With r2SCAN+rVV10, we obtain for Hf2CSb2 (space group P-3m1) a ρ of 9.79 g cm⁻³, a formation energy ΔEcp relative to the most competing phases of 59 meV per atom, a cohesive energy of 6.02 eV/atom and a DOS at the Fermi level of 0.26 per eV per atom.

Calculations on Pd8Pt11Zn5 (space group P4/mmm) with r2SCAN meta-GGA yield a ρ of 15.61 g cm⁻³, a formation energy ΔEcp relative to the most competing phases of 14 meV per atom, a cohesive energy of 4.59 eV/atom and a DOS at the Fermi level of 0.80 per eV per atom.

Calculations on CsBi3S5 (space group Pnma) (no spin) with r2SCAN+rVV10 yield a ρ of 5.88 g cm⁻³ and a cohesive energy of 3.34 eV/atom.

With r2SCAN+rVV10, we obtain for ErSeI (space group Pmmn) a ρ of 6.06 g cm⁻³ and a formation energy ΔEcp relative to the most competing phases of -8 meV per atom.

Calculations on TcAlGe (space group C2/m) with r2SCAN meta-GGA yield a ρ of 7.69 g cm⁻³, a formation energy ΔEcp relative to the most competing phases of 37 meV per atom and a cohesive energy of 5.00 eV/atom.

Calculations on PdPb (space group Pm-3m) with GGA-PBEsol yield a ρ of 13.06 g cm⁻³ and a DOS at the Fermi level of 0.45 per eV per atom.

With r2SCAN meta-GGA, we obtain for Li4P2O7 (space group P-1) a ρ of 2.37 g cm⁻³, a formation energy ΔEcp relative to the most competing phases of -4 meV per atom and a cohesive energy of 5.08 eV/atom.

Calculations on KNa2NiSn3 (space group Cmcm) with r2SCAN+rVV10 yield a ρ of 4.12 g cm⁻³, a formation energy ΔEcp relative to the most competing phases of 104 meV per atom, a cohesive energy of 2.83 eV/atom and a DOS at the Fermi level of 0.24 per eV per atom.

With r2SCAN+rVV10, we obtain for InPb (space group P4/nmm) a ρ of 9.49 g cm⁻³, a formation energy ΔEcp relative to the most competing phases of 9 meV per atom, a cohesive energy of 2.87 eV/atom and a DOS at the Fermi level of 0.49 per eV per atom.

With r2SCAN meta-GGA, we obtain for ZrBeGe (space group P63/mmc) a ρ of 6.32 g cm⁻³ and a DOS at the Fermi level of 0.12 per eV per atom.

Calculations on YBiNb2O8 (space group C2) with r2SCAN+rVV10 yield a ρ of 6.71 g cm⁻³, a formation energy ΔEcp relative to the most competing phases of 10 meV per atom and a cohesive energy of 6.53 eV/atom.

With r2SCAN meta-GGA, we obtain for Sr2(C2HO4)2(C2O4)·2H2O (space group P21/c) a ρ of 2.59 g cm⁻³, a formation energy ΔEcp relative to the most competing phases of 54 meV per atom and a cohesive energy of 5.21 eV/atom.

With r2SCAN meta-GGA, we obtain for Mo4TcSiB2 (space group I4/mcm) a ρ of 8.91 g cm⁻³, a formation energy ΔEcp relative to the most competing phases of 29 meV per atom, a cohesive energy of 6.13 eV/atom and a DOS at the Fermi level of 0.68 per eV per atom.

With r2SCAN+rVV10, we obtain for KTe (space group Cmcm) a ρ of 3.35 g cm⁻³, a formation energy ΔEcp relative to the most competing phases of 30 meV per atom, a cohesive energy of 2.70 eV/atom and a DOS at the Fermi level of 0.28 per eV per atom.

Calculations on PbSnI4 (space group P2/m) with rev-vdW-DF2 yield a ρ of 5.55 g cm⁻³ and a formation energy ΔEcp relative to the most competing phases of 0 meV per atom.

With r2SCAN meta-GGA, we obtain for LiMgSb (space group P4/nmm) a ρ of 3.47 g cm⁻³ and a cohesive energy of 2.55 eV/atom.